Simulation summary

crystal & method & remark & adsorption free energy in the harmonic approximation at 200 °C and 10 Pa [eV] & adsorption free energy in the harmonic approximation at 300 °C and 10 Pa [eV] & adsorption free energy in the harmonic approximation at 400 °C and 10 Pa [eV] \\
\hline
I2 on the Al-terminated (110) surface of D0₂₃ ZrAl3 & rev-vdW-DF2 & this method missed its lab check on binding energies; some starts fell apart, so it may be short-lived & -0.39 & -0.16 & 0.07 \\
Al(N(CH3)2)2Cp adsorbed on the Al termination of NiAl(100) & optB88-vdW//rev-vdW-DF2 & the same calculation in rev-vdW-DF2 missed its lab check on binding energies; an adsorbate's ring lies on the surface, and has nearly left its metal & -2.59 & -2.20 & -1.82 \\
Al(CH3CH(CH2)CH3)2I adsorbed on Al/Cu-terminated η2-CuAl(001) (axes b < c < a) & rev-vdW-DF2 & this method missed its lab check on binding energies & -0.48 & -0.18 & 0.12 \\
CH2CHCCH adsorbed on the (10-11) facet of Ni2Al3 with Al as the terminating layer & rev-vdW-DF2 & this method missed its lab check on binding energies & -2.18 & -1.87 & -1.57 \\